DFT results

At the rev-vdW-DF2 level, W$_{4}$Ag [I4/mmm] shows a mean atomic volume of 16.2 Å^3/atom.